Simulation summary

- gaseous W(CO)4(NH3), name: amminetetracarbonyltungsten: ωB97X-D3(BJ) shortest W-C distance (center to ligand) 1.933 Å, longest W-C distance (center to ligand) 2.043 Å, W-N distance 2.317 Å, smallest C-W-C angle 87 degrees, largest C-W-C angle 171 degrees, smallest C-W-N angle 94 degrees
- gaseous W(CO)5(PH3), name: pentacarbonyl(phosphine)tungsten: ωB97X-D3(BJ) shortest W-C distance (center to ligand) 2.028 Å, longest W-C distance (center to ligand) 2.057 Å, W-P distance 2.460 Å, smallest C-W-C angle 90 degrees, largest C-W-C angle 179 degrees, smallest C-W-P angle 89 degrees
- gaseous W(CO)4(CNMe)⁻, doublet, anion of: tetracarbonyl(methyl isocyanide)tungsten: ωB97X-D3(BJ) shortest W-C distance (center to ligand) 1.947 Å, longest W-C distance (center to ligand) 2.055 Å, smallest C-W-C angle 89 degrees, largest C-W-C angle 176 degrees
- gaseous WEt6: PBE0-D3(BJ) shortest W-C distance (centre to ligand) 2.152 Å, longest W-C distance (centre to ligand) 2.204 Å, intrinsic atomic orbital charge on the central W 1.37 e, Bader charge on the central W 2.08 e